Computed values

| Formula | Symmetry | System | Theory | Cleavage energy E_cl [J m⁻²] |
|---|---|---|---|---|
| tungsten(IV) telluride (WTe2) | Pmn21, #31 | 2D sheet, 1 layer | PBE+D3(BJ) | 0.57 |